PBEsol predicts that Ba2H3Br [P-3m1] has a static dielectric constant of 10.8. PET-OMAD-S (machine-learned potential) predicts that ordered Cs0.5Na0.5H2N [Pm] has a formation energy of -0.37 eV per atom. rVV10 gives 1T-NbTe2 (under an applied pressure of 2 GPa) a lowest optical phonon at the zone centre (negative if imaginary) of 107.3 cm⁻¹. HISS gives Sn2HfSiS2Se6 [Cm] a calculated band gap of 1.27 eV. rev-vdW-DF2 predicts that Mg2SCl2 [R-3m] has a bulk modulus of 31 GPa. vdW-DF3-opt2 predicts that ordered ZrS0.5SeTe0.5 [Pm] has a density of states within about 0.4 eV of the Fermi level of 0.192 states/eV per atom. Stillinger-Weber (force field) gives ZnS [P3m1] ((10-10) in-plane biaxial strain of +1%) an energy relative to the unstrained cell of 1.137 meV/atom and a mean in-plane stress, positive in tension of 0.901 GPa. PBEsol gives MgPt2In [I4/mmm] ((001) in-plane biaxial strain of +1.5%) a density of states within about 0.2 eV of the Fermi level of 0.332 states/eV per atom, a mean Fermi velocity of 7.935 10⁵ m/s, an energy relative to the unstrained cell of 4.639 meV/atom and a mean in-plane stress, positive in tension of 2.743 GPa.